DFT results

| compound | space group | system | functional | remark | result | lab value |
|---|---|---|---|---|---|---|
| K2Hg2O2(O2) | Cmmm | - | r2SCAN | - | ε∞ (r2SCAN) 4.53 | - |
| FeCo2B | Cmcm | - | r2SCAN | - | E_f -0.19 eV/atom | - |
| AlV(BO3)2 | R-3 | - | r2SCAN+U | - | density 3.84 g/cm^3; formation energy ΔEcp relative to the most competing phases 0 meV atom⁻¹ | - |
| Ra4AcThMo2O12 | Pm | - | HSE06 | - | calculated bandgap energy 1.31 eV | - |
| CuNiO2 | Cmcm | (021) slab | r2SCAN+U | - | γ_surf 1.10 J m-2 | - |
| BaMgSbF | P4/nmm | (101) slab | r2SCAN | - | γ_surf 0.58 J m-2 | - |
| YHfGe2N5 | P-42m | - | r2SCAN | - | density 7.04 g/cm^3; formation energy ΔEcp relative to the most competing phases 194 meV atom⁻¹; atomisation energy per atom 5.51 eV/atom; total DOS at the Fermi energy 0.08 per eV per atom | - |
| Ba2NiAs2 | Cmcm | - | r2SCAN | - | E_f -0.94 eV/atom | - |
| CoAu2Mo2Te5 | P21/m | - | r2SCAN+rVV10 | - | volume per atom 23.1 Å^3/atom | - |
| Pa2CrSi2 | Pbam | - | r2SCAN | - | net magnetization 0.00 μB/atom | - |
| Mn3B | I-4 | u: 6.3, double counting: fixed, bands: pbesol, kelvin: 600 | PBEsol+DMFT at 600 K with U = 6.3 eV and a fixed double counting | - | relative DMFT spectral weight of the magnetic ions at the poorer gap edge (taken as 0 for no gap or a gap set by a wide band) 0.00 % | - |
| CaCuSeF | P4/nmm | - | r2SCAN | - | volume per atom 16.3 Å^3/atom | - |
| BaTcO3 | P63/mmc | (11-20) slab | r2SCAN | - | γ_surf 1.25 J m-2 | - |
| Ba2SrPb2Sn4 | C2/m | - | r2SCAN+rVV10 | - | formation energy ΔEcp relative to the most competing phases 13 meV atom⁻¹; atomisation energy per atom 3.60 eV/atom; total DOS at the Fermi energy 0.01 per eV per atom | - |
| SnSi3 | C2 | - | r2SCAN | - | net magnetization 0.00 μB/atom | - |
| Zr(CO3)2 | P21/c | - | r2SCAN+rVV10 | - | E_f -2.17 eV/atom | - |
| NbMn2C2 | R-3m | (01-15) surface | r2SCAN | - | γ_surf 1.68 J m-2 | - |
| BaMnF4 | Cmc21 | - | r2SCAN+U | - | density 4.66 g/cm^3; formation energy ΔEcp relative to the most competing phases -5 meV atom⁻¹ | density = 4.72 g/cm³ (orthorhombic, direct measurement) |
| Cs2BaTiS5 | P21 | - | rev-vdW-DF2 | - | net magnetization 0.00 μB/atom | - |
| LaMnRhO4 | Pnma | - | r2SCAN+U | - | E_f -2.23 eV/atom | - |
| MnBe4Al | P-6m2 | - | r2SCAN | - | volume per atom 9.5 Å^3/atom | - |
| AgGa2ZrO6 | Pc | - | r2SCAN | - | net magnetization 0.00 μB/atom | - |
| CaRuSiO5 | C2/c | - | r2SCAN | - | highest magnetic moment on any atom 0.85 μB; μ_0M_s 0.00 T; E(lowest non-FM order) − E(FM) -135 meV per magnetic atom | - |
| Pb5O4 | P4/nmm | - | r2SCAN+rVV10 | - | calculated bandgap energy 0.00 eV | - |
| Be4SiN4 | P63mc | - | r2SCAN | - | density 2.95 g/cm^3; formation energy ΔEcp relative to the most competing phases 116 meV atom⁻¹; atomisation energy per atom 5.52 eV/atom | - |
| Cu3NiO4 | P-1 | - | r2SCAN+U | - | calculated bandgap energy 0.49 eV | - |
| Ti3PtP2 | P-4m2 | - | r2SCAN+rVV10 | - | net magnetization 0.00 μB/atom | - |
| GdBi3O6 | R-3m | - | r2SCAN+rVV10 | - | highest magnetic moment on any atom 6.87 μB; μ_0M_s 0.00 T; E(lowest non-FM order) − E(FM) -2 meV per magnetic atom | - |
| FeGa2N3 | Cmc21 | - | r2SCAN | - | net magnetization 0.00 μB/atom | - |
| CaPb3OSe3 | P4/mmm | - | r2SCAN+rVV10 | - | volume per atom 26.0 Å^3/atom | - |
| Cs8CrO5(N3)3F | P1 | (10-1) surface, no spin | r2SCAN+rVV10 | perhaps lowered by a distortion | γ_surf 0.29 J m-2 | - |
| Pt2Au2IrO5 | C2/m | - | r2SCAN | - | highest magnetic moment on any atom 0.39 μB; μ_0M_s 0.01 T; magnitude of the spin polarisation P at the Fermi energy 5 %; E(lowest non-FM order) − E(FM) -19 meV per magnetic atom | - |